Simulation summary

Compound; Symmetry; System; Functional; Remark; Result; measured
Co1 Cu1 V6; #187; -; PBE; -; "lattice constant a 5.202 Å; lattice constant c 4.446 Å; density 6.823 g/cm³; mean distance to the nearest neighbour 2.576 Å"; -
Co1 Ru1 Si4; #166; at 16 GPa; PBEsol; -; "lattice constant a 3.683 Å; lattice constant c 38.81 Å; density 5.951 g/cm³; mean distance to the nearest neighbour 2.275 Å"; -
ordered Zr0.5Ti0.5Si; #31; -1% uniaxial strain along [001]; PBEsol; -; "lattice constant a 3.708 Å; lattice constant b 6.714 Å; lattice constant c 5.089 Å; density 5.117 g/cm³; mean distance to the nearest neighbour 2.521 Å; shortest distance from Zr to its first shell of neighbours 2.664 Å"; -
ordered Cd0.5Hg0.5S0.5Te0.5; #156; +0.8% biaxial strain in the (0001) plane; PBEsol; -; "lattice constant a 4.408 Å; lattice constant c 7.125 Å; density 6.547 g/cm³; mean distance to the nearest neighbour 2.612 Å; shortest distance from Cd to its first shell of neighbours 2.519 Å; longest distance from Cd to its first shell of neighbours 2.768 Å"; -
F2 Nb1 S1; #123; -1.5% biaxial strain in the (001) plane; PBEsol; -; "lattice constant a 3.991 Å; lattice constant c 4.686 Å; density 3.626 g/cm³; mean distance to the nearest neighbour 2.082 Å; shortest distance from Nb to its first shell of neighbours 1.996 Å; longest distance from Nb to its first shell of neighbours 1.996 Å"; -
Cr2 Ni3 Y1; #191; -; PBE; -; "lattice constant a 8.727 Å; lattice constant c 4.017 Å"; -
FePb2TaO6; Fm-3m; -; PBE; not the ground state; "lattice constant a 8.077 Å; density 9.419 g/cm³; mean distance to the nearest neighbour 2.176 Å"; -
Al2 Cr1 Li3 O6; #14; -; PBE+U; -; "lattice constant a 5.053 Å; lattice constant b 5.627 Å; lattice constant c 9.804 Å; β of the conventional cell 115.2 °"; -
P2 Se3; #14; +2.4% uniaxial strain along [100]; PBE+D3(BJ); -; "lattice constant a 5.627 Å; lattice constant b 13.13 Å; density 3.994 g/cm³; mean distance to the nearest neighbour 2.304 Å; shortest distance from P to its first shell of neighbours 2.296 Å; longest distance from P to its first shell of neighbours 2.356 Å"; -
Ba2 O6 Ta1 Y1; #123; +2% uniaxial strain along [110]; PBEsol; -; "lattice constant a 6.009 Å; lattice constant c 4.197 Å; density 7.020 g/cm³; mean distance to the nearest neighbour 2.209 Å; shortest distance from Y to its first shell of neighbours 2.099 Å; longest distance from Y to its first shell of neighbours 2.311 Å"; -
Si1 Zr1; #65; -; LDA; -; "lattice constant a 3.843 Å; lattice constant b 4.612 Å; lattice constant c 3.847 Å; density 5.811 g/cm³; mean distance to the nearest neighbour 2.719 Å"; Si1 Zr1 (B27 orthorhombic, Pnma): density 5.56 g/cm³
Co1 Li1 Mn3 O8; #166; -; PBE+U; -; "lattice constant a 5.745 Å; lattice constant c 15.30 Å"; -